DFT-LDA run on La₃N₂S [P3̄m1], neutral V_S, 24-atom simulation cell finished: density of states N(E) averaged over approximately EF ± 0.4 eV = 0.349 states/eV per atom
DFT (PBEsol) run on Au₉MnMg₂ [P4/mmm], neutral Nᵢ, 24-atom simulation cell finished: density of states N(E) averaged over approximately EF ± 0.4 eV = 0.353 states/eV per atom, degree of spin polarisation around EF = -20.77 %, net spin magnetic moment per cell = 8.887 μ_B, maximum spin magnetic moment on a single atom = 4.135 μ_B